## Cu3TaTe4 (P-43m)
DD-r2SCANH with spin-orbit coupling results
theoretical band-gap energy: 1.70 eV

## SnSO4 (Pnma)
DFT-HSE06 results
formation enthalpy: -1.39 eV/atom
lab value: formation enthalpy = -887 kJ/mol

## orthorhombic Li₂KSb (Pmmn)
DFT-HSE06 results
average volume per atom: 27.5 Å3/atom

## Sr3SnSeS3 (R3m)
DFT-HSE06 results
theoretical direct band gap: 1.69 eV
theoretical band gap including spin-orbit coupling: 1.58 eV
calculated density: 4.07 g/cm^3
energy relative to competing phases: 24 meV/atom

## cubic Th₂PoTe (Fm3̄m)
anisotropic Eliashberg theory in PBEsol results
critical temperature within the anisotropic Migdal–Eliashberg formalism: 0.0 K

## monoclinic CNOF₅ (Pm)
rev-vdW-DF2 results
magnetization M: 0.00 Bohr magnetons per atom

## orthorhombic SbBr₃ (P2₁2₁2₁)
r2SCAN+D3 results
magnetization M: 0.00 Bohr magnetons per atom

## NaMgH3 (Pm-3m)
DFT-r2SCAN results
calculated density: 1.49 g/cm^3
energy relative to competing phases: 18 meV/atom
crystal binding energy relative to isolated atoms: 2.24 eV/atom

## Ti2TcPd (Fm-3m)
DFT-PBE results
formation enthalpy: -0.54 eV/atom

## trigonal In₂Pd₃Ti (P3̄m1)
DFT-r2SCAN results
formation enthalpy: -0.60 eV/atom

## tetragonal Ni₂LiNaGe₂ (P4mm)
DFT-r2SCAN results
magnetization M: 0.00 Bohr magnetons per atom

## Zr3N2S (P63/mmc)
r2SCAN+rVV10, for the best-conducting or the mean polarisation results
remark: above a zero of ε1 at 0.39 eV that is too damped to count
lowest plasmon energy (best-conducting or mean polarization): 15.71 eV

## dolomite-type CaSnB₂O₆, gap: HSE06, wavelength: 589, thickness: 500
r2SCAN with independent particles and HSE06's gap results
IPA optical dielectric constant: 2.97

## cubic GaRhGe (F4̄3m), wavelength: 800, thickness: 10
PBEsol, for the best-conducting or the mean polarisation results
lowest plasmon energy (best-conducting or mean polarization): 18.21 eV

## monoclinic Ta₄Ba₅S₁₅ (C2/m)
the Wannier-Mott model (on r2SCAN's masses and permittivity) results
Wannier-Mott exciton radius: 8.3 angstrom
Wannier-Mott exciton binding energy: 0.120 eV

## tetragonal Rh₂SrSbAs (I4mm)
PBEsol with the coupling to phonons results
Sommerfeld coefficient: 10.92 mJ/(mol K²)

## Li7Rh (Fm-3m)
DFT-PBEsol results
magnetization M: 0.00 Bohr magnetons per atom

## rhombohedral USr₃O₆ (R3), temperature: 300
Boltzmann equation in PET-OMat, on a structure that the potential relaxed and DFT didn't results
Tr(κL)/3 at room temperature (BTE, ML interatomic potential): 2.72 W m⁻¹ K⁻¹
lattice thermal conductivity along the most conductive direction at room temperature from the Boltzmann transport equation with a machine-learned potential: 3.03 W m⁻¹ K⁻¹
min. principal κL (300 K, BTE, MLIP): 2.08 W m⁻¹ K⁻¹
anisotropy factor κ_lat(max)/κ_lat(min) at room temperature from the BTE with MLIP force constants: 1.46
orientation-averaged phonon thermal conductivity at room temperature excluding phonon-isotope scattering (BTE with MLIP force constants): 2.72 W m⁻¹ K⁻¹
mean frequency-normalised phonon linewidth at room temperature from MLIP-based Boltzmann transport: 4.0 %

## rhombohedral AuRh₃Ba₂ (R3̄m)
r2SCAN+rVV10 results
calculated density: 10.45 g/cm^3
crystal binding energy relative to isolated atoms: 4.63 eV/atom
DOS at the Fermi level: 0.48 per eV per atom

## tetragonal AlMgGe (P4/nmm)
DFT-r2SCAN results
hyperbolic bandwidth: 0.00 eV
metric chroma (C*): 17
lightness L*: 73
red–green coordinate a*: 7
b* color value (+ yellow, − blue): -16
smallest eigenvalue of the plasma frequency tensor: 5.01 eV

## ThRhBi (F-43m)
DFT-r2SCAN results
theoretical direct band gap: 0.68 eV

## Tc5ZnGa3Si6 (P-1)
DFT-r2SCAN results
formation enthalpy: -0.46 eV/atom

## Y2(CO3)2(SO4) (C2/c)
the static χ⁽²⁾, static, by perturbation theory results
static SHG d_max (parallel polarizations): 0.00 pm/V
static powder d_eff: 0.00 pm/V

## La6YTh (P3m1)
PBEsol with the coupling to phonons results
Sommerfeld coefficient: 73.33 mJ/(mol K²)